Compound  Space group  System  Method  Dimensionless figure of merit at 900 K, optimised over electron concentration, with the phonon thermal conductivity scaled from 300 K
Ag3TaSe4  P-43m  temperature: 300  derived from AMSET without the carriers' screening of phonons (r2SCAN's bands fitted to HSE06's, with spin-orbit coupling), and from the phonons' Boltzmann equation (r2SCAN+rVV10)  1.73
Al1 Ba3 N3  P21/c  temperature: 300  derived from AMSET without the carriers' screening of phonons (r2SCAN's bands fitted to HSE06's, with spin-orbit coupling), and from the phonons' Boltzmann equation (r2SCAN)  0.35
AgScTe2  P-421m  -  derived from AMSET without the carriers' screening of phonons (r2SCAN's bands fitted to HSE06's, with spin-orbit coupling), and from the phonons' Boltzmann equation (r2SCAN)  2.41
Bi6 O12 Te1  R-3  temperature: 300  derived from AMSET without the carriers' screening of phonons (r2SCAN's bands fitted to HSE06's, with spin-orbit coupling), and from the phonons' Boltzmann equation (r2SCAN+rVV10)  0.23
Bi3 La1 Na6  R-3m  temperature: 300  derived from AMSET without the carriers' screening of phonons (r2SCAN's bands fitted to HSE06's, with spin-orbit coupling), and from the phonons' Boltzmann equation (r2SCAN)  1.40
Bi2 Mg5 Sb8  I4122  temperature: 300  derived from AMSET without the carriers' screening of phonons (r2SCAN's bands fitted to HSE06's, with spin-orbit coupling), and from the phonons' Boltzmann equation (r2SCAN+rVV10)  2.72
In6 O12 Te1  R-3  temperature: 300  derived from AMSET without the carriers' screening of phonons (r2SCAN's bands fitted to HSE06's, with spin-orbit coupling), and from the phonons' Boltzmann equation (r2SCAN)  0.11
Li1 Mo1 O2  F-43m  -  derived from AMSET without the carriers' screening of phonons (r2SCAN's bands fitted to HSE06's, with spin-orbit coupling), and from the phonons' Boltzmann equation (r2SCAN)  0.14
LaNiBi  F-43m  temperature: 300  derived from AMSET without the carriers' screening of phonons (r2SCAN's bands fitted to HSE06's, with spin-orbit coupling), and from the phonons' Boltzmann equation (r2SCAN)  2.74
Al1 In1 Na2 Sn4  Cc  temperature: 300  derived from AMSET without the carriers' screening of phonons (r2SCAN's bands fitted to HSE06's, with spin-orbit coupling), and from the phonons' Boltzmann equation (r2SCAN+rVV10)  3.39
molybdenum(VI) oxide (MoO3)  I23  temperature: 300  derived from AMSET without the carriers' screening of phonons (r2SCAN's bands fitted to HSE06's, with spin-orbit coupling), and from the phonons' Boltzmann equation (r2SCAN)  0.34
O8 Pd3 Sn1  Pmn21  -  derived from AMSET without the carriers' screening of phonons (r2SCAN's bands fitted to HSE06's, with spin-orbit coupling), and from the phonons' Boltzmann equation (r2SCAN)  0.16
Ag2 Al1 In1 O4  P-3m1  -  derived from AMSET without the carriers' screening of phonons (r2SCAN's bands fitted to HSE06's, with spin-orbit coupling), and from the phonons' Boltzmann equation (r2SCAN)  0.070
barium polonide (BaPo)  P63/mmc  temperature: 900, bands: hse06, carriers: electrons, doping: 19  derived from AMSET without the carriers' screening of phonons (r2SCAN's bands fitted to HSE06's, with spin-orbit coupling), and from the phonons' Boltzmann equation (r2SCAN+rVV10)  0.83
MgHg2S3  Imm2  -  derived from AMSET without the carriers' screening of phonons (r2SCAN's bands fitted to HSE06's, with spin-orbit coupling), and from the phonons' Boltzmann equation (r2SCAN+rVV10)  0.63
Ag1 B2 Cu1 Se4  P2221  -  derived from AMSET without the carriers' screening of phonons (r2SCAN's bands fitted to HSE06's, with spin-orbit coupling), and from the phonons' Boltzmann equation (r2SCAN)  0.93
Ag2PdO3  R32  temperature: 300  derived from AMSET without the carriers' screening of phonons (r2SCAN's bands fitted to HSE06's, with spin-orbit coupling), and from the phonons' Boltzmann equation (r2SCAN)  2.06
Cs4 Ga12 Hg1 P4 Sb6  I-42m  -  derived from AMSET without the carriers' screening of phonons (r2SCAN's bands fitted to HSE06's, with spin-orbit coupling), and from the phonons' Boltzmann equation (r2SCAN)  2.75
Cd1 Cu4 O8 Zn1  I-4  temperature: 300  derived from AMSET without the carriers' screening of phonons (r2SCAN's bands fitted to HSE06's, with spin-orbit coupling), and from the phonons' Boltzmann equation (r2SCAN)  0.51
Ag2 Ga1 In1 Te4  I-4  temperature: 300  derived from AMSET without the carriers' screening of phonons (r2SCAN's bands fitted to HSE06's, with spin-orbit coupling), and from the phonons' Boltzmann equation (r2SCAN+rVV10)  1.05
Ga1 O6 Rh3  Pc  temperature: 300  derived from AMSET without the carriers' screening of phonons (r2SCAN's bands fitted to HSE06's, with spin-orbit coupling), and from the phonons' Boltzmann equation (r2SCAN)  0.16
Ag3 Nb1 Se4  P-43m  temperature: 300  derived from AMSET without the carriers' screening of phonons (r2SCAN's bands fitted to HSE06's, with spin-orbit coupling), and from the phonons' Boltzmann equation (r2SCAN+rVV10)  1.48
Ag2AuSn5P6  Cm  -  derived from AMSET without the carriers' screening of phonons (r2SCAN's bands fitted to HSE06's, with spin-orbit coupling), and from the phonons' Boltzmann equation (r2SCAN)  4.16
Cu4TiSe4  R3m  temperature: 300  derived from AMSET without the carriers' screening of phonons (r2SCAN's bands fitted to HSE06's, with spin-orbit coupling), and from the phonons' Boltzmann equation (r2SCAN)  1.31